First-principles data

Within DFT (PBEsol), a neutral manganese-on-zirconium antisite defect (13-fold site) in AuMn$_{2}$Zr$_{3}$ [P4/mmm] (24-atom supercell, elemental reference states) (remark: doubtful: the cells may be in different spin or electronic states, so their differences needn't come from the stated change) is found to have a defect formation enthalpy ΔH$_{f}$ of 1.20 eV.
Within r2SCAN meta-GGA, a neutral vacancy on the zirconium sublattice in La$_{3}$OZr [Pm$\bar{3}$m] (40-atom supercell, elemental reference states) is found to have a defect formation enthalpy ΔH$_{f}$ of 0.45 eV.
Within MACE-MPA-0 (machine-learned potential), a neutral vacancy on the platinum sublattice (site 4 of 5) in MoPt$_{14}$V [P4/mmm] (32-atom supercell, elemental reference states) is found to have a defect formation enthalpy ΔH$_{f}$ of 1.28 eV.
Within r2SCAN meta-GGA, a neutral niobium-on-ruthenium antisite defect in Ir$_{2}$NbRu [P4/mmm] (32-atom supercell, elemental reference states) is found to have a defect formation enthalpy ΔH$_{f}$ of 0.16 eV.
A neutral aluminum-on-scandium antisite defect in AlGaScZn [Pmmm] (32-atom supercell, elemental reference states) was studied in BEEF-vdW (remark: doubtful: it includes the strain energy of another functional's geometry), where its defect formation enthalpy ΔH$_{f}$ equals 2.63 eV.
Within DFT (PBEsol), a neutral vacancy on the boron sublattice (3-fold site) in B$_{6}$CaW$_{2}$ [Immm] (27-atom supercell, elemental reference states) is found to have a defect formation enthalpy ΔH$_{f}$ of 2.70 eV.
Within HSE06 hybrid DFT, a neutral boron interstitial defect in NiPt$_{7}$ [Fm$\bar{3}$m] (32-atom supercell, elemental reference states) (remark: doubtful: it includes the strain energy of another functional's geometry) is found to have a defect formation enthalpy ΔH$_{f}$ of -1.61 eV.
A neutral copper-on-phosphorus antisite defect in Cu$_{3}$K$_{3}$P$_{2}$ [R$\bar{3}$m] (32-atom supercell, elemental reference states) was studied in optB88-vdW (remark: doubtful: it includes the strain energy of another functional's geometry), where its defect formation enthalpy ΔH$_{f}$ equals 3.32 eV.
Within r2SCAN meta-GGA, a neutral vacancy on the nitrogen sublattice in N$_{3}$NbTa$_{5}$ [R3] (36-atom supercell, elemental reference states) is found to have a defect formation enthalpy ΔH$_{f}$ of 2.45 eV.
A neutral Ta vacancy in TaRu3 [C2/m] (32-atom cell, Ta-rich) was studied in r2SCAN meta-GGA, where its defect formation enthalpy ΔH$_{f}$ equals 4.41 eV.
Within r2SCAN+D3(BJ), a neutral vacancy on the oxygen sublattice (next to 1 Ir) in IrLa$_{6}$O$_{12}$ [R$\bar{3}$] (38-atom supercell, elemental reference states) is found to have a defect formation enthalpy ΔH$_{f}$ of 3.24 eV.
A neutral vacancy on the carbon sublattice in AlCOY [P6$_{3}$mc] (32-atom supercell, elemental reference states) was studied in DFT (PBEsol), where its defect formation enthalpy ΔH$_{f}$ equals 2.28 eV.
A neutral vacancy on the lanthanum sublattice (site 3 of 4) in La$_{4}$LuO$_{9}$Y [Cm] (30-atom supercell, elemental reference states) was studied in r2SCAN+D3(BJ), where its defect formation enthalpy ΔH$_{f}$ equals 13.52 eV.
Within HSE06 hybrid DFT, a neutral vacancy on the tin sublattice (6-fold site) in CsHgRbSn [Amm2] (32-atom supercell, elemental reference states) (remark: doubtful: it includes the strain energy of another functional's geometry) is found to have a defect formation enthalpy ΔH$_{f}$ of 1.50 eV.
Within HSE06 hybrid DFT, a neutral vacancy on the potassium sublattice in K$_{2}$NbO$_{6}$Ru [Fm$\bar{3}$m] (30-atom supercell, elemental reference states) (remark: doubtful: it includes the strain energy of another functional's geometry) is found to have a defect formation enthalpy ΔH$_{f}$ of 3.87 eV.
A neutral hydrogen interstitial defect in Al$_{2}$NP [Pmn2$_{1}$] (32-atom supercell, elemental reference states) was studied in r2SCAN+rVV10 (remark: doubtful: it includes the strain energy of another functional's geometry), where its defect formation enthalpy ΔH$_{f}$ equals 0.50 eV.
Within DFT (PBEsol), a neutral vacancy on the cadmium sublattice (site 2 of 5) in Cd$_{5}$S$_{3}$Se$_{3}$Zn [P3m1] (36-atom supercell, elemental reference states) (remark: doubtful) is found to have a defect formation enthalpy ΔH$_{f}$ of 3.16 eV.
A neutral zinc-on-gold antisite defect in AuPd$_{4}$Zn$_{5}$ [P4/mmm] (40-atom supercell, elemental reference states) was studied in MACE-MPA-0 (machine-learned potential), where its defect formation enthalpy ΔH$_{f}$ equals 0.37 eV.
A neutral vacancy on the zinc sublattice in LaSc$_{2}$Zn [P4/mmm] (32-atom supercell, elemental reference states) was studied in HSE06 hybrid DFT (remark: doubtful: it includes the strain energy of another functional's geometry), where its defect formation enthalpy ΔH$_{f}$ equals 1.93 eV.
Within r2SCAN meta-GGA, a neutral C interstitial in MgZr3C2 [P63/mmc] (36-atom cell, from the pure elements) is found to have a defect formation enthalpy ΔH$_{f}$ of 0.06 eV.
A neutral hydrogen interstitial defect in CrInO$_{3}$ [R$\bar{3}$] (40-atom supercell, elemental reference states) was studied in r2SCAN+rVV10, where its defect formation enthalpy ΔH$_{f}$ equals 1.90 eV.
Within r2SCAN meta-GGA, a neutral Sb vacancy in a sheet of TiSbSe4 (36-atom cell, from the pure elements) is found to have a defect formation enthalpy ΔH$_{f}$ of 1.83 eV.
A neutral vacancy on the hafnium sublattice (next to 2 S and 4 Se) in a sheet of Hf$_{2}$SSe$_{5}$Ta (27-atom supercell, elemental reference states) was studied in HSE06 hybrid DFT (remark: doubtful: it includes the strain energy of another functional's geometry), where its defect formation enthalpy ΔH$_{f}$ equals 5.60 eV.
A neutral aluminum-on-silver antisite defect in Ag$_{3}$Al$_{4}$ [R3] (28-atom host supercell, Al-rich regime) was studied in HSE06 hybrid DFT (remark: doubtful: it includes the strain energy of another functional's geometry), where its defect formation enthalpy ΔH$_{f}$ equals 0.08 eV.